First-principles data

Within HSE06, the (100) face of tetragonal Y$_2$VAsO$_8$ in I$\bar{4}$m2, tetragonal (10.6 Å film) is found to have a calculated smallest direct gap of 4.968 eV.